{"formula": "a free-standing (010) film of 7 cation layers cut from monoclinic (P21/c) HfO2", "case": "bare", "xc": "r²SCAN+rVV10", "remark": "not checked against measurements", "average bond length in cation layer 1 from the surface (averaged over both surfaces) [Å]": 2.078, "average bond length in cation layer 2 from the surface (averaged over both surfaces) [Å]": 2.128, "average bond length in cation layer 3 from the surface (averaged over both surfaces) [Å]": 2.122, "average bond length in cation layer 4 from the surface (averaged over both surfaces) [Å]": 2.125}
{"formula": "InGaZnO4", "sg": "P2/m", "case": "Sn on Ga's site next to a vacancy of Ga, Ga and Zn ordered in rows, charge -1, spin 1/2, about C1 symmetry, nucleus: Zn with 4 O at 1.91 to 1.98 Å, 2.3 Å from the atom with the most spin", "xc": "r²SCAN on HSE06 geometries", "remark": "this charge is never the stable one; the isotropic part lacks core polarization", "a_iso(⁶⁷Zn) [MHz]": -29.6, "axial component (A∥ − A_iso)/2 of the ⁶⁷Zn hyperfine tensor [MHz]": 5.18}
{"formula": "amorphous In-Zn-O with In:Zn = 2:1", "case": "In atom (bonded to 5 O; 2.68 Å from the defect) at an O vacancy (charge +2; the missing O was bonded to 3 In and 1 Zn; nearest metals Zn at 1.9 Å, In at 2.3 Å, In at 2.6 Å, In at 2.7 Å and In at 3.2 Å)", "xc": "HSE06 on r²SCAN geometries", "remark": "such values missed their lab check, which had only other elements; a learned potential made the glass", "¹¹⁵In NQCC (C_Q) [MHz]": 282}
{"formula": "an isolated pair of neutral Ne and Ru atoms", "case": "lowest electronic state found, relative to the separate atoms", "xc": "scalar-relativistic MP2", "remark": "not checked against measurements", "interaction potential at an internuclear distance of 1.2 Å [eV]": 28.69, "interaction potential at an internuclear distance of 1.3 Å [eV]": 18.58, "interaction potential at an internuclear distance of 1.4 Å [eV]": 12.16, "interaction potential at an internuclear distance of 1.5 Å [eV]": 8.120, "interaction potential at an internuclear distance of 1.6 Å [eV]": 5.346, "interaction potential at an internuclear distance of 1.8 Å [eV]": 2.651}